[DFT (PBEsol)] Si substituting for Ni at the Σ5 (310)[001] symmetric tilt grain boundary in CsCl-type NiAl, one solute atom per 0.78 nm² (remark: not checked against measurements; the solute relaxes over 1 Å off that site): minimum segregation energy over all sites, relative to a substitutional site in bulk NiAl (negative if bound) = -1.48 eV